First-principles data

Compound & System & Functional & Remark & Result \\
\hline
La-decorated O vacancy (2 adjacent Hf replaced with 2 La) in the vicinity of the a-HfO2-on-a-InGaZnO4 interface & 0.0 Å from interface 1 on the amorphous HfO2 side & r2SCAN meta-GGA & one site in one model; includes a wider rearrangement of the stack; a lower structure may be missing; not checked against measurements & passivation reaction energy (negative if exothermic) exchanging atoms with double hcp La and hcp Hf (Fermi level at mid-gap of amorphous InGaZnO4) 3.14 eV \\
an O vacancy with 2 La in place of 2 Hf beside it near the interface of amorphous HfO2 on amorphous In2O3 & 5.4 Å into the amorphous HfO2 from interface 1 & HSE06 hybrid DFT & one site in one model; a nearby site is lower; a lower state of another sort isn't counted; a lower structure may be missing; a hybrid's energy for a metal is a doubtful reference; not checked against measurements & passivation reaction energy (negative if exothermic) exchanging atoms with double hcp La and hcp Hf (Fermi level at mid-gap of amorphous In2O3) 2.22 eV \\